tetragonal YAgAuIn (space group No. 119) | DFT (LDA) (remark: doubtful: it includes the strain energy of another functional's geometry) | E_mix (ref. YAg2In and YAu2In, both Fm-3m) -12.63 meV/atom